First-principles data

[ωB97X-D3(BJ)] the transition state of the gas-phase protolysis TiCpCl3 + HCl → TiCl4 + CpH, singlet path: forming H–C bond length = 1.47 Å, BO_Mayer(H–C) of the forming bond = 0.34
[ωB97X-D3(BJ)] the transition state of the gas-phase protolysis MnCp2 + HI → MnCpI + CpH, sextet path: forming H–C bond length = 1.97 Å, BO_Mayer(H–C) of the forming bond = 0.10
[ωB97X-D3(BJ)] the transition state of the gas-phase protolysis Pt(CH3)2(CO)2 + N2H4 → Pt(NH2NH)(CH3)(CO)2 + CH4, singlet path: forming H–C bond length = 1.52 Å, BO_Mayer(H–C) of the forming bond = 0.48
[ωB97X-D3(BJ)] the transition state of the gas-phase protolysis MoCp2Cl2 + CH3OH → Mo(CH3O)CpCl2 + CpH, singlet path (remark: spin-contaminated): forming H–C bond length = 1.29 Å, BO_Mayer(H–C) of the forming bond = 0.58
[ωB97X-D3(BJ)] reactant-side complex (gas-phase protolysis, AlH(CH3)2 + CH3SH → AlH(CH3S)(CH3) + CH4), spin singlet: r_H–C (bond formed during the reaction) = 3.26 Å, Mayer bond index of the H-C bond that the reaction creates = 0.00
[ωB97X-D3(BJ)] activated complex in the gas-phase protolytic reaction between SiClI(CH3)2 and HI that yields SiClI2CH3 and CH4, S = 0 pathway: forming H–C bond length = 1.23 Å, BO_Mayer(H–C) of the forming bond = 0.51
[ωB97X-D3(BJ)] intermediate of the gas-phase reaction Ru(C2H5)Cp(CO)2 + C6H5OH → Ru(OC6H5)Cp(CO)2 + C2H6, singlet, whose only reacting bonds are the old Ru-C and the new H-C, off the path; second reactant: a molecular model of a phenolic hydroxyl; surface modeled: an oxidised carbon mask, or a resist: r_H–C (bond formed during the reaction) = 1.16 Å, Mayer bond index of the H-C bond that the reaction creates = 0.69
[ωB97X-D3(BJ)] transition state of the gas-phase protolysis Pt(CH3)(NH2)(cod) + NH3 → Pt(NH2)2(cod) + CH4, singlet path; cod: 1,5-cyclooctadiene: forming H–C bond length = 1.46 Å, BO_Mayer(H–C) of the forming bond = 0.46